DFT results

Calculations on O at the Σ27 (115)[1-10] symmetric tilt grain boundary in fcc Cu (one solute atom per 1.00 nm²) with GGA-PBEsol (remark: only its sign in r2SCAN was checked against measurements) yield a Δ(2γ_int) per solute atom in the Rice-Wang model, solute in the as-cleaved position (negative = embrittling) of -1.35 eV.
Calculations on Re-doped Σ9 (221)[1-10] symmetric tilt grain boundary in bcc Mo (one solute per 0.89 nm² of boundary area) with RPBE (remark: only its sign in r2SCAN was checked against measurements) yield a Δ(2γ_int) per solute atom in the Rice-Wang model, solute in the as-cleaved position (negative = embrittling) of 0.67 eV.
With GGA-PBEsol, we obtain for tin at the (11-21)[1-100] symmetric tilt grain boundary in hcp ruthenium (one solute per 0.84 nm² of boundary area) (remark: only its sign in r2SCAN was checked against measurements) a free-surface minus interface segregation energy per solute atom (Rice-Wang, negative = embrittling), with the most stable site on either fracture surface of -2.72 eV.